Simulation summary

With PET-MAD-S 1.6 (machine-learned potential), we obtain for Li3Lu3Se5S (space group Cm, no. 8) a bulk modulus of 46 GPa.
With PBEsol, we obtain for a (001)-oriented surface of rubidium silver sulfide (RbAgS3) (space group C2/c, no. 15) (7.0 Å thick layer) an electron affinity of 3.20 eV.
With HSE03, we obtain for the (11-20) surface of MgZr3Rh4 (space group R-3m) (9.1 Å film) a computed band gap of 0.00 eV.
Calculations on a neutral Mg vacancy in MgCdSTe (space group I2_12_12_1, no. 24) (32-atom supercell) with r²SCAN (remark: doubtful) yield a net spin moment of the cell of 0.373 μB and a largest spin moment on one atom of 0.127 μB.
With r²SCAN, we obtain for a neutral In vacancy (10-fold site) in Pt-In compound PtIn5 (space group I4/mcm, no. 140) (24-atom cell, Pt-rich growth conditions) (remark: doubtful) a formation energy of 0.12 eV.
Calculations on P at the Pt position in platinum telluride (PtTe) (space group R-3m, no. 166) (sublattice concentration 1/14) with rVV10 yield a density of states within about 0.4 eV of the Fermi level of 0.536 states/eV per atom.
Calculations on a (100)-oriented surface of calcium cobalt manganese germanide (CaCoMnGe2) (space group I-4m2, no. 119) (5.9 Å thick layer) with r²SCAN (remark: doubtful) yield a work function of 3.66 eV.
With HSE06, we obtain for a (010)-oriented surface of Ni-Cu-Sn compound NiCu2Sn4 (space group C2/m, no. 12) (4.1 Å thick layer) a work function of 4.58 eV.
Calculations on N at the O position (site 2 of 4) in potassium iodate (space group R3, no. 146) (sublattice concentration 1/24) with HSE06 (remark: doubtful) yield a computed widest gap near the Fermi level of 2.326 eV. When undoped KIO3 (P1) is measured, the optical gap is 4.02 eV (single crystal, 298 K, optical absorption edge).
Calculations on In substituting for Al (next to 6 Al and 6 V) in V2Al3 (space group P4/m) (1 in 18) with HSE06 yield a substitution energy of 1.16 eV.
Calculations on Ti substituting for In (site 1 of 3) in In7Te10 (space group R32) (1 in 14) with HSE06 yield a computed gap between filled and empty levels of 1.356 eV, a net spin moment of the cell of 1 μB and a largest spin moment on one atom of 0.952 μB.
Calculations on BaSr4Ca8 (space group C2/m) with r²SCAN yield a density of states within about 0.4 eV of the Fermi level of 1.169 states/eV per atom.
Calculations on Sc at the Nb position in Nb-Ir compound NbIr3 (space group Pm-3m, no. 221) (sublattice concentration 1/8) with r²SCAN yield a substitution energy of -0.52 eV.
Calculations on the Sr-In-Al compound Sr2In2Al (space group C2/m, no. 12) with SOGGA11 yield a density of states within about 0.4 eV of the Fermi level of 0.477 states/eV per atom.
With HSE12s, we obtain for the (10-10) surface of AuCrTe2 (space group R-3m) (10.3 Å film) a largest spin moment on one atom of 4.058 μB.
Calculations on Mo at the Pd position (site 2 of 2) in Pd-Al compound Pd2Al (space group Pnma, no. 62) (Mo doping level: 6.25%) with r²SCAN yield a lattice constant a of 5.383 Å, a lattice constant b of 4.113 Å, a lattice constant c of 7.808 Å, a mean distance from the doped site to its 13 nearest neighbours of 2.804 Å and a change in volume per atom of 0.495 %.
With r2SCAN-L, we obtain for Cs4IrO4 (space group C2/m) a largest spin moment on one atom of 1.560 μB.
Calculations on Hf substituting for Sc in ScTaCr4 (space group F-43m) (1 in 4) with vdW-DF2 (remark: doubtful: it includes the strain energy of another functional's geometry) yield a substitution energy of -0.42 eV.
With SOGGA, we obtain for Ga at the Cd position in yttrium cadmium germanide (Y2CdGe2) (space group P4/mbm, no. 127) (sublattice concentration 1/6) a density of states within about 0.4 eV of the Fermi level of 0.308 states/eV per atom.
Calculations on Rb2O4ICl (space group C2/m, no. 12) with r²SCAN yield a hole mass (harmonic mean over directions) of 1.551 m_e and an energy of mixing from RbO2Cl and RbO2I in the Cmcm structure of 15.18 meV/atom.
Calculations on a neutral Si vacancy (next to 3 Ti and 3 W) in WTi5C4Si2 (space group P3m1, no. 156) (relative to the pure elements, supercell of 48 atoms) with PBEsol (remark: doubtful) yield a formation energy of 2.12 eV.
Calculations on a (101)-oriented surface of Mg-Pd-Au compound Mg4Pd5Au (space group P4/mmm, no. 123) (12.6 Å thick layer) with PBEsol yield a surface energy of 1.57 J/m².
With LDA, we obtain for the Ag-Au-Al compound Ag4Au4Al (space group Cm, no. 8) (remark: doubtful: it includes the strain energy of another functional's geometry) a formation energy of -0.11 eV per atom.
With PBEsol, we obtain for a (001)-oriented surface of Nb-Mo-Mn compound Nb6Mo5Mn (space group Immm, no. 71) (20.2 Å thick layer) a work function of 4.58 eV.